First-principles data

Ca4In3 in R-3
functional: r2SCAN meta-GGA
lattice parameter a: 14.64 Å
length of lattice vector c: 6.684 Å
crystal density: 4.053 g/cm³
mean nearest-neighbour (NN) spacing: 3.253 Å
minimum interatomic distance: 3.174 Å

LaCuPdSb2 in Cmme, Bi substituting for Sb (4-fold site), 1 in 12
functional: r2SCAN meta-GGA
lattice parameter a: 6.578 Å
lattice constant b: 6.576 Å
length of lattice vector c: 10.44 Å
average distance from the impurity site to the 4 nearest atoms: 2.769 Å
volume change per atom: 0.739 %